Calculated properties

With PBEsol, we obtain for Ga$_{2}$SiSe [I$\bar{4}$2d, No. 122] a single-crystal elastic constant C33 of 96.50 GPa, a single-crystal elastic constant C44 of 41.97 GPa, a highest Gamma-point phonon wavenumber of the calculated cell of 407.2 cm-1, a Voigt-Reuss-Hill Poisson ratio ν$_{VRH}$ of 0.276, a polycrystalline longitudinal sound velocity of 4.953 km/s and a polycrystalline shear wave velocity of 2.753 km/s. With PBEsol, we obtain for Mg4Sc3Ag [P4/mmm] a single-crystal elastic constant C33 of 61.42 GPa, a single-crystal elastic constant C44 of 51.63 GPa, a Voigt-Reuss-Hill Poisson ratio ν$_{VRH}$ of 0.285, a polycrystalline longitudinal sound velocity of 5.250 km/s, a polycrystalline shear wave velocity of 2.880 km/s and an elastic-constant Debye temperature T$_{D}$ of 344.7 K. Calculations on Y$_{4}$InSe$_{2}$S [I4/mmm, No. 139] with HSE06 yield a single-crystal elastic constant C33 of 183.5 GPa, a single-crystal elastic constant C44 of 29.98 GPa, a highest Gamma-point phonon wavenumber of the calculated cell of 259.7 cm-1, an enthalpy of mixing ΔH$_{mix}$ from the I4/mmm end members Y$_{4}$InSe$_{3}$ and Y$_{4}$InS$_{3}$ of 3.184 meV/atom, a Voigt-Reuss-Hill Poisson ratio ν$_{VRH}$ of 0.248 and a polycrystalline longitudinal sound velocity of 4.893 km/s. With PBEsol, we obtain for AgZnVO4 [I-4] a single-crystal elastic constant C33 of 85.32 GPa, a single-crystal elastic constant C44 of 18.78 GPa, a Voigt-Reuss-Hill Poisson ratio ν$_{VRH}$ of 0.388, a polycrystalline longitudinal sound velocity of 4.302 km/s, a polycrystalline shear wave velocity of 1.840 km/s and an elastic-constant Debye temperature T$_{D}$ of 251.3 K. Calculations on Ba$_{2}$CdZnO$_{2}$S$_{2}$ [P3m1, No. 156] with PBEsol yield a single-crystal elastic constant C33 of 76.27 GPa, a single-crystal elastic constant C44 of 26.67 GPa, a Voigt-Reuss-Hill Poisson ratio ν$_{VRH}$ of 0.324, a polycrystalline longitudinal sound velocity of 4.192 km/s, a polycrystalline shear wave velocity of 2.138 km/s and an elastic-constant Debye temperature T$_{D}$ of 254.5 K. With PBEsol, we obtain for PdZrSb$_{2}$ [P4/nmm, No. 129] a single-crystal elastic constant C33 of 146.0 GPa, a single-crystal elastic constant C44 of 51.22 GPa, a Voigt-Reuss-Hill Poisson ratio ν$_{VRH}$ of 0.331, a polycrystalline longitudinal sound velocity of 4.349 km/s, a polycrystalline shear wave velocity of 2.186 km/s and an elastic-constant Debye temperature T$_{D}$ of 266.3 K. With r2SCAN, we obtain for CaAgNi$_{4}$ [I$\bar{4}$m2, No. 119] a single-crystal elastic constant C33 of 203.2 GPa, a single-crystal elastic constant C44 of 67.09 GPa, a Voigt-Reuss-Hill Poisson ratio ν$_{VRH}$ of 0.299, a polycrystalline longitudinal sound velocity of 5.273 km/s, a polycrystalline shear wave velocity of 2.821 km/s and an elastic-constant Debye temperature T$_{D}$ of 391.3 K. Calculations on Ba2Pt6SiAs [R-3m] with PBEsol yield a single-crystal elastic constant C33 of 172.2 GPa, a single-crystal elastic constant C44 of 24.40 GPa, a Voigt-Reuss-Hill Poisson ratio ν$_{VRH}$ of 0.376, a polycrystalline longitudinal sound velocity of 3.735 km/s, a polycrystalline shear wave velocity of 1.663 km/s and an elastic-constant Debye temperature T$_{D}$ of 203.0 K.